Computed values

formula & system & functional & result \\
\hline
second transition state in the aqueous cleavage of the Si-Si bond of SiH(SiH3)F-SiH3 (a cluster model of silicon) by acid hydrolysis with H3O⁺ & 3 further explicit waters, etchant at 1 mol/L, associative path; at this point: Si-Si breaks and 2 H transfers & ωB97M-V/SMD//B3LYP-D4 & Wiberg bond index of the Si–Si bond to the leaving group 0.36; central Si atomic charge (IAO) 1.14 e; IAO charge on the leaving Si -0.10 e \\
the first intermediate in the aqueous cleavage of the Si-Si bond of Si(OH)3-Si(SiH3)3 (a cluster model of silicon) by HF2⁻ & 3 further explicit waters, etchant at 1 mol/L, associative path; at this point: adduct & ωB97M-V/SMD//B3LYP-D4 & Wiberg bond index of the Si–Si bond to the leaving group 0.83; central Si atomic charge (IAO) 1.60 e; IAO charge on the leaving Si -0.28 e; Wiberg bond order of the new Si–F bond 0.45 \\
the first transition state in the aqueous cleavage of the Si-Si bond of SiH2(SiH3)-SiH3 (a cluster model of silicon) by OH⁻ & 6 further explicit waters, etchant at 1 mol/L, associative path; at this point: Si-O forms & ωB97M-V/SMD//B3LYP-D4 & Wiberg bond index of the Si–Si bond to the leaving group 0.99; central Si atomic charge (IAO) 0.30 e; IAO charge on the leaving Si 0.37 e; Si-O Wiberg bond order (forming bond) 0.20 \\
second transition state in the aqueous cleavage of the Si-Si bond of Si(OH)2-Si on an edge of a ten-atom cage cut from silicon and capped with H, as on a (100) face (a cluster model of silicon) by NH2O⁻ & 3 further explicit waters, etchant at 1 mol/L, associative path; at this point: Si-Si breaks & ωB97M-V/SMD//B3LYP-D4 & Wiberg bond index of the Si–Si bond to the leaving group 0.29; central Si atomic charge (IAO) 1.41 e; IAO charge on the leaving Si -0.39 e \\
intermediate formed in water when H2SO5 oxidises the Si-Si bond of SiH(SiH3)(OH)-SiH3 (cluster model of Si) & 3 further explicit waters, etchant at 1 mol/L, its parts already together, multistep oxidation; at this point: adduct & ωB97M-V/SMD//B3LYP-D4 & Wiberg bond index of the Si–Si bond to the leaving group 0.96; central Si atomic charge (IAO) 0.61 e; IAO charge on the leaving Si 0.40 e \\
first intermediate in the aqueous cleavage of the Si-Si bond of Si(OH)3-Si(SiH3)2GeH3 (a cluster model of SiGe) by HF & 3 further explicit waters, etchant at 1 mol/L, associative path; at this point: adduct & ωB97M-V/SMD//B3LYP-D4 & Wiberg bond index of the Si–Si bond to the leaving group 0.83; central Si atomic charge (IAO) 1.60 e; IAO charge on the leaving Si -0.23 e; Wiberg bond order of the new Si–F bond 0.46 \\
TS2 for aqueous cleavage of the Si-Si bond of SiH2F-SiH3 (silicon cluster model) by NH2O⁻ & 3 further explicit waters, etchant at 1 mol/L, associative path; at this point: Si-O forms & ωB97M-V/SMD//B3LYP-D4 & Wiberg bond index of the Si–Si bond to the leaving group 0.84; central Si atomic charge (IAO) 1.02 e; IAO charge on the leaving Si 0.20 e; Si-O Wiberg bond order (forming bond) 0.18 \\
second transition state in the aqueous cleavage of the Si-Si bond of SiF2-Si on an edge of a ten-atom cage cut from silicon and capped with H, as on a (100) face (a cluster model of silicon) by NH2O⁻ & 3 further explicit waters, etchant at 1 mol/L, associative path; at this point: Si-O forms & ωB97M-V/SMD//B3LYP-D4 & Wiberg bond index of the Si–Si bond to the leaving group 0.81; central Si atomic charge (IAO) 1.26 e; IAO charge on the leaving Si -0.07 e; Si-O Wiberg bond order (forming bond) 0.17 \\
intermediate in the aqueous cleavage of the Si-Si bond of SiH(OH)-Si on an edge of a ten-atom cage cut from silicon and capped with H, as on a (100) face (a cluster model of silicon) by HF with H3O⁺ & 3 further explicit waters, etchant at 1 mol/L, its parts already together, associative path; at this point: adduct & ωB97M-V/SMD//B3LYP-D4 & Wiberg bond index of the Si–Si bond to the leaving group 0.79; central Si atomic charge (IAO) 0.92 e; IAO charge on the leaving Si -0.13 e; Wiberg bond order of the new Si–F bond 0.32 \\
first transition state of HF-induced aqueous scission of the Si-Si bond in SiF3-SiH2SiH3, a silicon cluster model & 3 further explicit waters, etchant at 1 mol/L, associative path; at this point: Si-F forms and 2 H transfers & ωB97M-V/SMD//B3LYP-D4 & Wiberg bond index of the Si–Si bond to the leaving group 0.93; central Si atomic charge (IAO) 1.68 e; IAO charge on the leaving Si 0.15 e; Si-F Wiberg bond order (forming bond) 0.10 \\
the second transition state in the aqueous cleavage of the Si-Si bond of SiF3-SiH3 (a cluster model of silicon) by HF2⁻ with NH4⁺ & 3 further explicit waters, etchant at 1 mol/L, its parts already together, associative path; at this point: Si-F forms and H transfer & ωB97M-V/SMD//B3LYP-D4 & Wiberg bond index of the Si–Si bond to the leaving group 0.88; central Si atomic charge (IAO) 1.67 e; IAO charge on the leaving Si 0.27 e; Si-F Wiberg bond order (forming bond) 0.15 \\
first transition state of NH2O⁻-induced aqueous scission of the Si-Si bond in Si(SiH3)3-SiH3, a silicon cluster model & 3 further explicit waters, etchant at 1 mol/L, associative path; at this point: Si-O forms & ωB97M-V/SMD//B3LYP-D4 & Wiberg bond index of the Si–Si bond to the leaving group 0.98; central Si atomic charge (IAO) -0.01 e; IAO charge on the leaving Si 0.40 e; Si-O Wiberg bond order (forming bond) 0.15 \\